{"compound": "Cd5Zn5S8Te2", "space_group": "P1, no. 1", "system": "point defect Tl_{Cd} (site 5 of 5), 1 out of 10", "method": "GGA-PBEsol", "remark": "doubtful: it relaxed to a cell whose proportions differ from the given one's by over 8%", "substitution energy E_sub [eV]": 1.5}